hexagonal lanthanum(III) oxide, Hᵢ-Y_La complex, q = +1, point group C1 by r²SCAN → bond length H-O (at the defect) 0.979 Å, distance H···O (to the nearest acceptor that the defect's H faces) 1.913 Å, net spin moment 0 μB
periclase (magnesium monoxide), Hᵢ-Li_Mg complex, Cs-symmetric defect, net charge 0 by r²SCAN → bond length H-O (at the defect) 0.974 Å, distance H···O (to the nearest acceptor that the defect's H faces) 2.025 Å, bond length Li-H (at the defect) 1.736 Å, net spin moment 0 μB
ZrSiO₄ (zirconium(IV) silicate) (space group I4₁/amd), Hᵢ-Y_Zr complex, q = 0, point group C1 by r²SCAN (remark: the structure may be metastable in r2SCAN) → bond length H-O (at the defect) 0.994 Å, distance H···O (to the nearest acceptor that the defect's H faces) 1.878 Å, net spin moment 0 μB
rhombohedral lanthanum aluminum oxide (space group R3̄c), Hᵢ-Ca_La complex, q = 0, point group C1 by RPBE at r²SCAN's lattice → bond length H-O (at the defect) 0.992 Å, distance H···O (to the nearest acceptor that the defect's H faces) 1.733 Å